First-principles data

Formula  Case  Functional  Remark  Result
dimerized Si(100) (2×1) with a monolayer of H, one on each dimer atom  Cl atom (bonded to Nb; Cl-Nb 2.33 Å; one of 4 alike) of intact adsorbed NbCl5, adsorbed at a surface density of 0.85 × 10¹⁴ per cm²  PBEsol ΔSCF on r²SCAN+rVV10 geometries  its lab check passed, but had no case like this; less sure, as electrons probably drifted into a level that the hole pulls down  core-level Cl 2p3/2 binding energy (from the vacuum level of the adsorbate-free surface, calibrated to one measured line) 203.66 eV
clean monoclinic HfO₂(001) slab  Cl atom (in Cl3Ti; bonded to Ti, and to 2 Hf of the surface) of reacted TiCl4 (split into Cl3Ti (on Hf and O) and Cl (on Hf)), adsorbed at a surface density of 0.95 × 10¹⁴ per cm²  r²SCAN ΔSCF on r²SCAN+rVV10 geometries  its lab check passed, but had no case like this; the surface is metastable, as it has a lower form; other products may be lower  core-level Cl 2p3/2 binding energy (from the vacuum level of the adsorbate-free surface, calibrated to one measured line) 205.49 eV
a-SiO₂ with OH coverage of 4.1 nm⁻²  Cl atom (bonded to In; one of 2 alike) of intact adsorbed InCl3, adsorbed at a surface density of 0.69 × 10¹⁴ per cm²  r²SCAN ΔSCF on r²SCAN+rVV10 geometries  its lab check passed, but had no case like this; one small patch, and a learned potential made the glass; the surface is metastable, as it has a lower form  core-level Cl 2p3/2 binding energy (from the vacuum level of the adsorbate-free surface, calibrated to one measured line) 204.67 eV
bare amorphous Al2O3  Cl atom (bonded to Al of the surface) of reacted HCl (split into Cl (on Al) and H (on O)), coverage 0.90 per nm²  r²SCAN ΔSCF on r²SCAN+rVV10 geometries  its lab check passed, but had no case like this; one small patch, and a learned potential made the glass; other products may be lower  core-level Cl 2p3/2 binding energy (from the vacuum level of the adsorbate-free surface, calibrated to one measured line) 204.39 eV
Mo(110), with half a layer of O in threefold hollows (2×1)  Cl atom (in Cl3MoO; bonded to Mo) of reacted MoOCl4 (split into Cl3MoO (on Mo and O) and Cl (on Mo)), coverage 0.89 per nm²  RPBE ΔSCF on r²SCAN+rVV10 geometries  its lab check passed, but had no case like this; other products may be lower  core-level Cl 2p3/2 binding energy (from the Fermi level, calibrated to one measured line) 197.44 eV
clean Ir(111)  Cl atom (in Cl3Hf; bonded to Hf; one of 2 alike) of the adsorbed product of the step HfCl4 → HfCl3* + Cl*, adsorbed at a surface density of 0.98 × 10¹⁴ per cm²  r²SCAN ΔSCF on r²SCAN+rVV10 geometries  its lab check passed, but had no case like this; the product may have lower forms  core-level Cl 2p3/2 binding energy (from the Fermi level, calibrated to one measured line) 198.15 eV
clean Ru(0001)  Cl atom (bonded to 3 Ru of the surface; one of 3 alike) of the adsorbed product of the step TiCl2* → TiCl* + Cl* (earlier: TiCl4 dissociates at its bond to Cl, then the fragment gives Cl to the face), adsorbed at a surface density of 0.99 × 10¹⁴ per cm²  PBEsol ΔSCF on r²SCAN+rVV10 geometries  its lab check passed, but had no case like this; the product may have lower forms  core-level Cl 2p3/2 binding energy (from the Fermi level, calibrated to one measured line) 198.99 eV
bare (010) surface of NiSi (space group Pnma, b < a and b < c)  Cl atom (bonded to Si of the surface) of reacted SiMe2Cl2 (split into C2H6ClSi (on Ni and Si) and Cl (on Si)), adsorbed at a surface density of 0.89 × 10¹⁴ per cm²  RPBE ΔSCF on r²SCAN+rVV10 geometries  its lab check passed, but had no case like this; the thin slab distorts; the surface is metastable, as it has a lower form; other products may be lower  core-level Cl 2p3/2 binding energy (from the Fermi level, calibrated to one measured line) 198.78 eV